Q: What does r2SCAN meta-GGA give for GaAl<sub>5</sub> in P6<sub>3</sub>/mmc, no. 194?
A: The intermediate-to-maximum principal plasma frequency ratio is 0.92, the flat-surface solar absorptance is 8 %, the luminous transmittance in daylight (10 nm film) is 8 %, the −Re(ε)/Im(ε) at a wavelength of 633 nm is 2.71, the reflectance at 633 nm is 92 % and the reflectivity difference ΔR between polarisations at λ = 633 nm is 0 points.

Q: What does r2SCAN+rVV10 give for LiAlSiS<sub>4</sub> in P-42c, no. 112?
A: The density ρ is 1.76 g/cm³, the energy relative to the most stable decomposition products is 108 meV/atom and the cohesion energy is 4.27 eV/atom.